Computed values

- LiOH (I-42d): r2SCAN formation energy -1.57 eV per atom; vs expt.: LiOH (P4/nmm): formation enthalpy -484.93 kJ/mol (298.15 K)